DFT results

- Nb diffusion in bulk bcc Mo: r²SCAN (remark: this method missed its lab check) excess energy of Nb on a substitutional site over the most favorable Nb configuration there 0.00 eV, excess energy of the Nb_Mo–V_Mo defect complex over the most favorable Nb state there 3.05 eV
- Nb diffusion in bulk hcp Ru: PBEsol (remark: the same calculation in r2SCAN missed its lab check) excess energy of Nb on a substitutional site over the most favorable Nb configuration there 0.00 eV, excess energy of the Nb_Ru–V_Ru defect complex over the most favorable Nb state there 2.90 eV